a CuInP2Se6 monolayer isostructural with monolayer CuInP2S6 (initially polar structure relaxed under -1% biaxial strain, P pointing up) was studied in r²SCAN+rVV10 (remark: not checked against measurements), where its distance from 6-fold coordinated indium to the nearest selenium atom equals 2.70 Å, its d_max(In–Se) for 6-coordinated In equals 2.84 Å and its d_Cu–Se for Cu with CN = 3 equals 2.33 Å.